Computed values

MgHf$_{4}$Te$_{8}$ in No. 166 was studied in r2SCAN+rVV10, where its theoretical band gap equals 0.0 eV.
Sc10Ga3As3 in P-62m was studied in DFT (r2SCAN), where its resistivity times mean free path along worst axis equals 70.0 ×10⁻¹⁶ Ω m² and its spin polarisation of current equals 27 %.
PaCrAl in No. 12 was studied in DFT (r2SCAN), where its mean Bader charge (Pa) equals 0.75 e, its mean Bader charge (Cr) equals -0.82 e and its mean Bader charge (Al) equals 0.08 e.
Within hybrid DFT (HSE06), Na$_{2}$S$_{2}$O$_{8}$ (sodium persulphate) in No. 2 is found to have a theoretical band gap of 6.3 eV.
Within hybrid DFT (HSE06), H (hydrogen) in No. 205 is found to have a theoretical least direct gap of 11.49 eV and a theoretical band gap with spin-orbit coupling of 10.97 eV. Experimentally, H2 (solid, P63/mmc) has a band gap of 15.0 eV (solid molecular hydrogen).
Within DFT (r2SCAN), MgCo$_{6}$P$_{4}$ in No. 187 is found to have a plasma frequency of 2.30 eV, a rms Fermi velocity of 2.38 ×10⁵ m/s, a resistivity times mean free path of 25.9 ×10⁻¹⁶ Ω m², a lowest plasma frequency of 2.09 eV, a highest plasma frequency of 2.68 eV and a resistivity times mean free path along best axis of 17.7 ×10⁻¹⁶ Ω m².
Within DFT (r2SCAN), CaPd$_{2}$In$_{2}$ in No. 11 (remark: metallic, and in good metals electrons carry most of the heat) is found to have a bulk over shear modulus of 2.85, a longitudinal sound speed of 3.91 km/s, a transverse sound speed of 1.91 km/s, a mean sound speed of 2.15 km/s, a Debye temperature of 229 K and a minimum lattice thermal conductivity of 0.55 W/(m K).
CsAs$_{3}$O$_{8}$ in No. 15 was studied in DFT (r2SCAN), where its energy above hull equals 0.0 meV/atom, its cohesive energy equals 4.12 eV/atom and its density equals 4.56 g/cm³.
Rb3Tl3CrBr8 in C2/m was studied in r2SCAN+U+rVV10, where its sizes of spin moments (with spin-orbit coupling, Cr) equals 3.62 μB and its net spin moment (with spin-orbit coupling) equals 4.00 μB per formula unit.
Within DFT (r2SCAN), Ta$_{2}$Nb$_{6}$Mo in No. 2 is found to have a field gradient Vzz (Ta) of 3.04 ×10²¹ V/m², a field gradient's asymmetry (Ta) of 0.68, a quadrupole coupling size (Ta) of 233 MHz, a highest NQR line (Ta) of 47.5 MHz, a field gradient Vzz (Mo) of -2.36 ×10²¹ V/m² and a field gradient's asymmetry (Mo) of 0.73.
Within r2SCAN+rVV10, Ba$_{8}$Sb$_{5}$I in No. 82 is found to have a volume of 41 Å³/atom.
Within DFT (r2SCAN), La3IrAl3Si2 in P-62m is found to have an electrons per atom (filled shells, Al 3p) of 2.0, a band centre from the Fermi level (filled shells, Al 3p) of -3.23 eV, an electrons per atom (filled shells, Si 3p) of 2.9 and a band centre from the Fermi level (filled shells, Si 3p) of -2.29 eV.
Li$_{3}$ScCd$_{4}$ in No. 123 was studied in DFT (r2SCAN), where its electrons per atom (filled shells, Sc 3d) equals 2.2, its band centre from the Fermi level (filled shells, Sc 3d) equals -1.19 eV, its electrons per atom (filled shells, Cd 4d) equals 10 and its band centre from the Fermi level (filled shells, Cd 4d) equals -9.01 eV.
TiNb$_{3}$(PO$_{4}$)$_{6}$ in No. 1 was studied in r2SCAN+U, where its mean Bader basin volume (Ti) equals 8.0 Å³, its mean Bader basin volume (Nb) equals 8.8 Å³, its mean Bader basin volume (P) equals 2.8 Å³ and its mean Bader basin volume (O) equals 16.5 Å³.
HoCr2Al20 in Fd-3m was studied in DFT (r2SCAN), where its mean Bader basin volume (Ho) equals 16.7 Å³, its mean Bader basin volume (Cr) equals 19.1 Å³ and its mean Bader basin volume (Al) equals 15.7 Å³.
Mg$_{3}$Cu$_{8}$Zn in No. 160 was studied in DFT (r2SCAN), where its nearest neighbours (Cu–Cu) equals 2.43 Å, its nearest neighbours (Mg–Cu) equals 2.80 Å and its nearest neighbours (Cu–Zn) equals 2.83 Å.